{"compound": "hexagonal BN", "system": "Al–N defect pair (Al_B–N_B)", "method": "DFT-HSE06", "M_tot (q = +2) [Bohr magnetons]": 0, "M_tot (q = +1) [Bohr magnetons]": 1, "M_tot (q = 0) [Bohr magnetons]": 0}
{"compound": "AgAs₃O₈ (0 0 1) surface", "space_group": "#12", "system": "top layer a half-occupied layer of Ag, then O, from the bulk band edges", "method": "DFT-HSE06", "valence band maximum below the vacuum level [eV]": 6.85}
{"compound": "CaNi₃", "space_group": "#166", "method": "DFT-r2SCAN", "Ni–Ni nearest-neighbor distance [Å]": 2.39, "Ca–Ni nearest-neighbor distance [Å]": 2.86}
{"compound": "alpha-LaB₃O₆", "system": "Cl substitutional on O, site 8f at 0.2 0.42 0.5", "method": "r2SCAN with HSE06 band edges", "(1-/1+) CTL above the VBM [eV]": 4.90, "(1-/1+) CTL below the CBM [eV]": 2.49}
{"compound": "Na₂BeB₂O₅", "space_group": "#15", "system": "native O interstitial, in the growth that favours it most", "method": "r2SCAN with HSE06 band edges", "E_form (EF at midgap) [eV]": 2.16}
{"compound": "wurtzite GaN", "system": "Ge–vacancy defect pair (Ge_Ga–V_Ga)", "method": "DFT-HSE06", "pairing energy (Fermi level at the valence band maximum, energy released on pairing) [eV]": -0.35, "pairing energy (Fermi level in the middle of the gap, energy released on pairing) [eV]": 0.95, "pairing energy (Fermi level at the conduction band minimum, energy released on pairing) [eV]": 1.50, "pairing energy (neutral pair from neutral constituents, energy released on pairing) [eV]": 2.60}
{"compound": "HgCd₂Te₃", "space_group": "#36", "system": "native Cd interstitial, in the growth that favours it most", "method": "r2SCAN+rVV10 with HSE06 band edges", "remark": "further charges may be stable", "E_form (EF at midgap) [eV]": 1.32}
{"compound": "Cd₀.₈₇₅Sn₀.₁₂₅Se", "space_group": "#186", "system": "randomly mixed alloy", "method": "r2SCAN+rVV10", "remark": "The cell didn't keep the structure that is given, since its atoms moved up to 0.9 Å from their sites, so its values are those of a distorted form", "enthalpy of mixing [meV atom⁻¹]": 25.9, "regular-solution interaction parameter [eV per shared site]": 0.473, "density ρ [g/cm^3]": 5.57, "volume in excess of the Vegard's law prediction [%]": -1.4}
{"compound": "Ca₄SiN₄", "space_group": "#14", "system": "native Si interstitial", "method": "r2SCAN with HSE06 band edges", "remark": "further charges may be stable", "(1-/1+) CTL above the VBM [eV]": 1.82, "(1-/1+) CTL below the CBM [eV]": 0.64}
{"compound": "Al₄Sb₃As (1 1 0) surface", "space_group": "#215", "system": "top layer Al₂SbAs, then Al, from the bulk band edges", "method": "r2SCAN+rVV10", "electron affinity (EA) [eV]": 3.94}
{"compound": "C₈H₈O₂", "space_group": "#14", "method": "r2SCAN+rVV10", "H–O nearest-neighbor distance [Å]": 0.99, "C–H nearest-neighbor distance [Å]": 1.08, "C–O nearest-neighbor distance [Å]": 1.23, "C–C nearest-neighbor distance [Å]": 1.38}
{"compound": "SrAu₂O₄", "space_group": "#88", "system": "F substitutional on O", "method": "r2SCAN with HSE06 band edges", "remark": "further charges may be stable", "(0/1+) CTL above the VBM [eV]": 1.89, "(0/1+) CTL below the CBM [eV]": 1.36, "(1-/0) CTL above the VBM [eV]": 2.63, "(1-/0) CTL below the CBM [eV]": 0.63}